Simulation summary

Compound & Space group & Method & Result \\
\hline
HfGe2Si3N8 & R-3m & GLLB-SC & CBM effective mass 0.27 m₀ \\
In₂Al₂N₃P & Cm & PET-OMat-S+D3(BJ) (machine-learned potential) & atomic volume 15.1 Å³/atom \\
Ca2AgZn & P4/mmm & hybrid DFT (HSE06) & formation enthalpy -0.22 eV per atom \\
ordered ZrTe₀.₅S₀.₅ & Pmc2₁ & DFT (r2SCAN) & average nearest-neighbor distance around S (CN = 6) 2.809 angstrom \\